Simulation summary

tetragonal Ti4Co4Ge7 (space group I4/mmm) / DFT (r2SCAN) / elongation of the equilibrium shape 1.04 / flatness of the equilibrium shape 1 / share of the equilibrium shape on its main form of face 20 % / mean surface energy of the equilibrium shape 1.74 J/m² / formation energy of a 5 nm particle -0.260 eV per atom / sphericity of the equilibrium shape 0.98
hexagonal AgCd3 (space group P-6m2) / r2SCAN+rVV10 / elongation of the equilibrium shape 1 / flatness of the equilibrium shape 1.03 / share of the equilibrium shape on its main form of face 29 % / mean surface energy of the equilibrium shape 0.82 J/m² / formation energy of a 5 nm particle 0.097 eV per atom / sphericity of the equilibrium shape 0.92